an O vacancy with added H near the interface of amorphous Al2O3 on amorphous InGa3Zn2O8, 5.2 Å into the amorphous Al2O3 from interface 1 / r2SCAN (remark: one site in one model; shallow levels aren't counted; the passivant doesn't stay bonded at the defect) / q(EF = E_VBM), a-InGa3Zn2O8 3 e / q(EF = E_CBM), a-InGa3Zn2O8 1 e